DFT results

We ran r2SCAN on a Zn atom (bonded to 5 O; 3.31 Å from the defect) at an O vacancy holding one H (charge +1; as H on metal; the missing O was bonded to 1 In, 1 Ga and 2 Zn; nearest metals Ga at 1.9 Å, Zn at 2.0 Å, In at 2.5 Å, Zn at 2.6 Å and Zn at 3.3 Å) in amorphous In-Ga-Zn oxide (In:Ga:Zn = 1:1:4) (remark: such values missed their lab check; a learned potential made the glass) and found that its ⁶⁷Zn NQCC (C_Q) is 26.0 MHz and its electric field gradient asymmetry parameter is 0.88.
When a Zn atom (bonded to 4 O; 2.46 Å from the defect) at an O vacancy holding one H (charge +1; as H on metal; the missing O was bonded to 1 In and 3 Zn; nearest metals Zn at 1.7 Å, In at 2.2 Å, Zn at 2.4 Å, Zn at 2.5 Å and In at 3.3 Å) in indium zinc oxide (amorphous, 1 In per 1 Zn) is calculated with LAK on r2SCAN geometries (remark: such values missed their lab check; a learned potential made the glass), the ⁶⁷Zn NQCC (C_Q) is 29.7 MHz.
When a Zn atom (bonded to 4 O; 3.98 Å from the defect) at interstitial H (charge +1; as a hydroxyl; nearest metals Zn at 2.5 Å, Zn at 2.5 Å, Zn at 2.6 Å, Zn at 2.6 Å and Zn at 2.6 Å) in indium zinc oxide (amorphous, 1 In per 3 Zn) is calculated with r2SCAN (remark: such values missed their lab check; a learned potential made the glass; includes a lasting rearrangement of the glass), the ⁶⁷Zn NQCC (C_Q) is 23.9 MHz and the electric field gradient asymmetry parameter is 0.58.
We ran LAK on r2SCAN geometries on a Zn atom (bonded to 3 O; 3.62 Å from the defect) at an O vacancy holding one H (charge +1; as H on metal; the missing O was bonded to 3 In; nearest metals In at 2.0 Å, In at 2.2 Å, In at 2.3 Å, Ga at 3.2 Å and Zn at 3.6 Å) in reduced-density amorphous InGaZnO4 (ρ = 4.75 g cm⁻³) (remark: such values missed their lab check; a learned potential made the glass) and found that its ⁶⁷Zn NQCC (C_Q) is 51.0 MHz.
When a Zn atom (bonded to 4 O; 3.16 Å from the defect) at an O vacancy (charge +2; the missing O was bonded to 1 Ga and 2 Zn; nearest metals Zn at 1.9 Å, Zn at 2.1 Å, Ga at 2.6 Å, Ga at 3.1 Å and Zn at 3.2 Å) in a-In–Ga–Zn–O with cation ratio In:Ga:Zn = 1:1:2 is calculated with HSE06 on r2SCAN geometries (remark: such values missed their lab check; a learned potential made the glass), the ⁶⁷Zn NQCC (C_Q) is -27.6 MHz.
When a Zn atom (bonded to 5 O at 1.95 to 2.44 Å) in amorphous In-Ga-Zn oxide (In:Ga:Zn = 2:1:1) (defect-free, quenched sample 6) is calculated with r2SCAN (remark: such values missed their lab check; a learned potential made the glass), the ⁶⁷Zn NQCC (C_Q) is -18.2 MHz and the electric field gradient asymmetry parameter is 0.06.
When a Zn atom (bonded to 4 O; 3.79 Å from the defect) at interstitial H (charge -1; as H on metal; nearest metals Zn at 1.7 Å, Zn at 1.7 Å, Zn at 1.8 Å, Zn at 2.8 Å and In at 3.2 Å) in indium zinc oxide (amorphous, 1 In per 2 Zn) is calculated with HSE06 on r2SCAN geometries (remark: such values missed their lab check; a learned potential made the glass; it may ionize in a larger cell; usually not the lowest form at this charge; the sign means little, as η is near 1), the ⁶⁷Zn NQCC (C_Q) is 19.8 MHz.
We ran HSE06 on r2SCAN geometries on a Zn atom (bonded to 4 O; 3.70 Å from the defect) at an O vacancy holding one H (charge +1; as H on metal; the missing O was bonded to 3 In and 1 Ga; nearest metals Ga at 1.8 Å, In at 2.4 Å, In at 2.5 Å, In at 2.5 Å and Ga at 3.6 Å) in a-In–Ga–Zn–O with cation ratio In:Ga:Zn = 2:1:2 (remark: such values missed their lab check; a learned potential made the glass) and found that its ⁶⁷Zn NQCC (C_Q) is -26.3 MHz.
We ran r2SCAN with semicore states on a Zn atom (bonded to 4 O at 1.90 to 2.04 Å) in amorphous Ga-Zn oxide (Ga:Zn = 1:5) (defect-free, quenched sample 2) (remark: such values missed their lab check; a learned potential made the glass) and found that its ⁶⁷Zn NQCC (C_Q) is -14.1 MHz.
When a Zn atom (bonded to 4 O; 3.79 Å from the defect) at an O vacancy holding one H (charge +1; as H on metal; the missing O was bonded to 1 In, 2 Ga and 1 Zn; nearest metals Ga at 1.8 Å, Zn at 1.9 Å, In at 2.6 Å, Ga at 2.9 Å and Ga at 3.3 Å) in a-In–Ga–Zn–O with cation ratio In:Ga:Zn = 1:3:6 is calculated with LAK on r2SCAN geometries (remark: such values missed their lab check; a learned potential made the glass; includes a lasting rearrangement of the glass), the ⁶⁷Zn NQCC (C_Q) is 19.7 MHz.
When a Zn atom (bonded to 4 O at 1.93 to 2.03 Å) in a-In–Ga–Zn–O with cation ratio In:Ga:Zn = 1:3:2 (defect-free, quenched sample 5) is calculated with LAK on r2SCAN geometries (remark: such values missed their lab check; a learned potential made the glass), the ⁶⁷Zn NQCC (C_Q) is 18.6 MHz.
We ran r2SCAN on a Zn atom (bonded to 4 O at 1.91 to 2.15 Å) in amorphous In-Ga-Zn oxide (In:Ga:Zn = 3:1:2) (defect-free, quenched sample 2) (remark: such values missed their lab check; a learned potential made the glass) and found that its ⁶⁷Zn NQCC (C_Q) is 27.4 MHz and its electric field gradient asymmetry parameter is 0.84.